Simulation summary

When P on Se's site next to a vacancy of Se in 2H-WSe2 [P63/mmc] (2H polytype, at the measured lattice, charge -1, C1 symmetry) is calculated with RPBE, the ⟨d(P–W)⟩ over 3 W neighbors of the defect P is 2.448 Å.